Crystal & System & Functional & Remark & (+1/0) charge transition level above the VBM of orthorhombic Hf0.5Zr0.5O2 [eV] \\
\hline
O vacancy near the interface of orthorhombic Hf0.5Zr0.5O2(100) on amorphous SiO2 & 1.9 Å into the amorphous SiO2 from interface 1 & DFT-HSE06 & one site in one model; a metastable level; this method missed its lab check & 1.15 \\